Simulation summary

formula	symmetry	method	result
Mg1 Sr3	P4/mmm, tetragonal	r2SCAN meta-GGA	mean atoms-in-molecules (AIM) basin volume for Sr 42.1 Å³; mean atoms-in-molecules (AIM) basin volume for Mg 61.5 Å³
Co2 Pd1	Fd-3m, cubic	r2SCAN meta-GGA	mean atoms-in-molecules (AIM) basin volume for Co 10.7 Å³; mean atoms-in-molecules (AIM) basin volume for Pd 15.9 Å³
Br6 Ge1 Hf1	C2/m, monoclinic	r²SCAN+rVV10	mean atoms-in-molecules (AIM) basin volume for Hf 12.6 Å³; mean atoms-in-molecules (AIM) basin volume for Ge 17.1 Å³; mean atoms-in-molecules (AIM) basin volume for Br 35.5 Å³
YCu3Se3	R-3	r2SCAN meta-GGA	mean atoms-in-molecules (AIM) basin volume for Y 14.9 Å³; mean atoms-in-molecules (AIM) basin volume for Cu 13.9 Å³; mean atoms-in-molecules (AIM) basin volume for Se 27.2 Å³
Ca2 I6 Pb1	R-3m, rhombohedral	r²SCAN+rVV10	mean atoms-in-molecules (AIM) basin volume for Ca 14.6 Å³; mean atoms-in-molecules (AIM) basin volume for Pb 26.5 Å³; mean atoms-in-molecules (AIM) basin volume for I 51.7 Å³
FrFe2S3	Cmcm	r²SCAN+rVV10	mean atoms-in-molecules (AIM) basin volume for Fr 40.2 Å³; mean atoms-in-molecules (AIM) basin volume for Fe 11.6 Å³; mean atoms-in-molecules (AIM) basin volume for S 30.2 Å³
Rb2S2	P-62m	r²SCAN+rVV10	mean atoms-in-molecules (AIM) basin volume for Rb 29.5 Å³; mean atoms-in-molecules (AIM) basin volume for S 35.6 Å³
Ho6 Mn1 Te2	P-62m, hexagonal	r²SCAN+rVV10	mean atoms-in-molecules (AIM) basin volume for Ho 21.9 Å³; mean atoms-in-molecules (AIM) basin volume for Mn 30.7 Å³; mean atoms-in-molecules (AIM) basin volume for Te 37.6 Å³
Fe1 Ta1 Zr2	P4mm, tetragonal	r2SCAN meta-GGA	mean atoms-in-molecules (AIM) basin volume for Zr 19.0 Å³; mean atoms-in-molecules (AIM) basin volume for Ta 19.7 Å³; mean atoms-in-molecules (AIM) basin volume for Fe 16.8 Å³
Cu1 Mg14 Ni1 O16	Pmmm, orthorhombic	r²SCAN+U	mean atoms-in-molecules (AIM) basin volume for Cu 8.7 Å³; mean atoms-in-molecules (AIM) basin volume for Mg 4.4 Å³; mean atoms-in-molecules (AIM) basin volume for Ni 8.7 Å³; mean atoms-in-molecules (AIM) basin volume for O 13.6 Å³
As1 Ni1 P1	Pmn2<sub>1</sub>, orthorhombic	r2SCAN meta-GGA	mean atoms-in-molecules (AIM) basin volume for Ni 11.0 Å³; mean atoms-in-molecules (AIM) basin volume for As 17.4 Å³; mean atoms-in-molecules (AIM) basin volume for P 16.5 Å³
F11 Li1 O1 V3	P2<sub>1</sub>, monoclinic	r²SCAN+U+rVV10	mean atoms-in-molecules (AIM) basin volume for Li 3.1 Å³; mean atoms-in-molecules (AIM) basin volume for V 6.7 Å³; mean atoms-in-molecules (AIM) basin volume for O 14.0 Å³; mean atoms-in-molecules (AIM) basin volume for F 13.7 Å³